At the r2SCAN+rVV10 level, a surface Mo atom (bonded to 2 O and 10 Mo, and to C of the adsorbate; 1.1 Å below the adsorbate-free surface's top heavy atom) beside reacted ZnEt2 (split into C2H5Zn (on Mo) and C2H5 (on Mo)) on O-covered Mo(110) (0.50 ML, threefold sites, 2×1) (coverage 0.89 per nm²) (remark: other products may be lower) shows a shortest bond length Mo-O of 2.06 Å, a longest bond length Mo-O of 2.09 Å, a shortest bond length Mo-Mo of 2.57 Å, a longest bond length Mo-Mo of 3.19 Å and a bond length Mo-C (to the adsorbate) of 2.48 Å.

At the r2SCAN+rVV10 level, a Mo atom (in HMoO3; bonded to 3 O, and to 2 O of the surface) of the adsorbed product of the step O-MoO2Cl* + H2O → O-MoO2(OH)* + HCl (earlier: MoO2Cl2 binds at O-H and loses Cl as HCl) on hydroxylated monoclinic HfO2 (-111) facet with 2.3 terminal OH and 2.3 μ-OH groups per nm² (coverage 0.76 per nm²) (remark: the product may have lower forms) shows a shortest bond length Mo-O of 1.76 Å, a longest bond length Mo-O of 1.87 Å, a shortest bond length Mo-O (to the surface) of 1.79 Å, a longest bond length Mo-O (to the surface) of 2.15 Å and a height above the adsorbate-free surface's top heavy atom of 0.7 Å.